Calculated properties

C$_{18}$H$_{10}$Br$_{2}$N$_{2}$ (space group P2$_{1}$/c) was studied in HSE06+D3, where its calculated E$_{g}$ equals 2.9 eV.
vanadium disulfide (VS$_{2}$) (space group Fd$\bar{3}$m) was studied in r2SCAN+SOC, where its average DOS within approximately ±0.4 eV of the Fermi level equals 0.668 states/eV per atom, its largest local spin magnetic moment μ$_{spin}$ equals 1.172 μB and its maximum magnitude of the site-projected orbital moment equals 0.024 μB.
Within MACE-MPA-0 (machine-learned potential), PuIr2Si2 (space group P4/nmm) (+0.75% uniaxial strain along [110]) (remark: not the ground state) is found to have an energy difference ΔE with respect to the unstrained lattice of 0.313 meV/atom and a uniaxial normal stress (compression negative) of 0.773 GPa.
Within rev-vdW-DF2, PdNiAuIn (space group Pmmm) is found to have a volume of 16 Å³ per atom.